Ca2O2Se2Sn (space group C2/m) by r²SCAN (remark: without LO-TO splitting) => top optical phonon 564 cm-1
ordered WSe1.5S0.5 (space group P-6m2) by r²SCAN+rVV10 (remark: without LO-TO splitting) => top optical phonon 423 cm-1